First-principles data

| Compound | System | Theory | Remark | E_rel with respect to H_ads [eV] |
|---|---|---|---|---|
| subsurface H_i at the Si/Ti-terminated C54-TiSi2(131) surface | axes a < b < c, the most weakly bound atom of an adsorbed layer of 9.5 H atoms/nm² (7 per cell), with the others left on the surface, most stable site 2.15 to 4.3 Å deep | RPBE on rescaled rev-vdW-DF2 geometries | the same calculation in rev-vdW-DF2 missed its lab check on pure metals | 0.73 |
| Al-terminated NiAl(100) with subsurface interstitial H | H adlayer at 10.6 at./nm² (7 at./cell), most weakly held atom buried at its energetically preferred site no more than 2.15 Å down, rest of the layer still on the surface | RPBE on rescaled rev-vdW-DF2 geometries | the same calculation in rev-vdW-DF2 missed its lab check on pure metals | 0.58 |